PBEsol with each end's own U and V run on MnLiSiO4 in P212121, element: Li finished: average voltage for full Li extraction (PBEsol+U+V) = 5.05 V